Simulation summary

* Y2MgCu2 (P4/mbm), r2SCAN structure: LAK v_F (Fermi-surface average) 4.05 ×10⁵ m/s
* tetragonal Ca2Au2Pb (P4/mbm, #127), r2SCAN-optimized geometry: PBEsol v_F (Fermi-surface average) 8.55 ×10⁵ m/s